Computed values

| formula | case | functional | remark | result |
|---|---|---|---|---|
| Si0.5Ge0.5(100)-(2×1), with one F on each dimer atom | etch step (*Ge)2SiF2 → the surface without it + SiF2(g) (SiF2 leaving; once the site has reacted with 1 F2), at a site where one Si atom starts bonded to F at 1.58, F at 1.59, Ge at 2.37, Ge at 2.37 Å, 1.22 nm² cell | r2SCAN+rVV10 | this method missed its lab check on desorption; one random arrangement of the alloy | E_rxn to the isolated products 2.88 eV |
| V_O in TiN(001)/a-Ta2O5/TiN(001) with 5.2×10¹⁴ cm⁻² extra O | 10.5 angstrom from the electrode's outer atomic plane at interface no. 1, inside non-crystalline Ta2O5, bonding partners 2 Ta, 8.6×10¹³ per square centimetre | LAK | one site in one model; a lone defect's would differ; not checked against measurements | E_f at the electrode's E_F (O2 molecule reference) 4.29 eV; ΔE_scav for this O taking an inner N site of the electrode, with the N displaced towards or into the interface, negative if favorable 4.64 eV; ΔE(O at this site + existing V_N in electrode → O on the N site), negative if downhill -0.31 eV; ΔE(O: this site → nearer interface), negative if favorable 2.72 eV |
| rutile-type TiO2–SnO2 superlattice with (100) interfaces | 3/1 cation-layer stacking, stress-free | HSE06 on r2SCAN+rVV10 geometries | not checked against measurements | E − [0.75 E(rutile TiO2) + 0.25 E(rutile SnO2)] 47.3 meV per formula unit |
| [Sr(C2H6O7P2)(H2O)5] in water | square antiprismatic, singlet, ligand bound by 1 alcohol OH and 2 phosphoryl O, protonated at coordinated alcohol O and phosphoryl O ×2; ligand, in any protonation state: 1-hydroxyethane-1,1-diphosphonate | B3LYP-D4/C-PCM with 12 explicit outer waters | - | d_av(Sr–O_phosphoryl) 2.602 Å; mean bond length from Sr to the ligand's alcohol OH 2.687 Å; mean Sr–O(aqua) distance 2.668 Å; count of donated hydrogen bonds to outer-sphere water 9; number of hydrogen bonds donated to the solute by outer-shell water molecules 9 |
| H/Si(100)-(2×1) (1 ML, one H per dimer atom) | F atom (in F2S; bonded to S; one of 2 alike) of reacted SF4 (split into F2S (on Si) and 2 × F (on Si)), areal coverage of 0.85 per square nanometer | r2SCAN+rVV10 | other products may be lower | F–S bond length 1.76 Å; height relative to the topmost heavy atom of the surface before adsorption -2.0 Å |
| surface reaction *HBr → *Br + *H on the Mo(110) surface already carrying 6.2 bromine atoms per nm² | slab cell with a surface area of 1.12 nm² | rev-vdW-DF2 | not checked against measurements | ΔE_rxn (species adsorbed separately) -2.21 eV |
| dissociative electron capture by SiI to give Si + I⁻ in the gas phase | - | PBE0-D3(BJ)//ωB97X-D3(BJ) | not checked against measurements | thermodynamic threshold energy at 0 K 0.17 eV |
| clean C54-TiSi2(001) | surface Ti atom (bonded to 7 Si, and to N of the adsorbate; 0.1 Å below the adsorbate-free surface's top heavy atom) beside intact adsorbed N2, areal coverage of 0.64 per square nanometer | r2SCAN ΔSCF on r2SCAN+rVV10 geometries | its lab check passed, but had no case like this; the thin slab distorts; the surface is metastable, as it has a lower form; a bond of the surface opens | XPS chemical shift of Ti 2p3/2 from the substrate component 0.36 eV; Ti 2p3/2 CLS in the initial-state approximation, relative to the substrate peak 0.60 eV; Ti 2p3/2 XPS shift due to final-state effects, measured from the substrate's own peak -0.24 eV |